Simulation summary

[DFT-HSE06] Mn3Ni2 [P4/mmm], (001) slab, 7.6 Å film: net moment = 2.8 μB/atom
[DFT-PBEsol] HfNiPdSn [F-43m]: density of states within about 0.4 eV of the Fermi level = 0.487 states/eV per atom, energy of mixing from HfPd2Sn and HfNi2Sn in the Fm-3m structure = 35.46 meV/atom